| formula | space group | system | functional | result | lab value |
|---|---|---|---|---|---|
| AlInMg6 | P4/mmm, No. 123 | - | PET-MAD-S 1.6 (machine-learned potential) | bulk elastic modulus 44 GPa | - |
| CuAu3 | I4/mmm, No. 139 | (1 0 0) face, 4.0 Å thick layer | HSE12s | average DOS within approximately ±0.2 eV of the Fermi level 0.268 states/eV per atom | - |
| LiBaP | P63/mmc | (11-20) surface, 4.5 Å film | DFT-HSE06 | average nearest-neighbour interatomic distance 2.611 Å; slab thickness between the outermost nuclei 2.455 Å; shortest interatomic distance d_min 2.329 Å | - |
| wurtzite MgTe | P63mc | Re substituting for Mg, 1 in 24 | DFT-HSE06 | calculated largest spacing between adjacent energy levels near the Fermi level 2.385 eV; calculated HOMO-LUMO energy gap ΔEHL 2.385 eV; total spin magnetic moment of the cell 5 μB; largest single-site spin moment (m_max) 3.931 μB | undoped MgTe (β, wurtzite, P63mc): band gap 3.49 eV (direct) |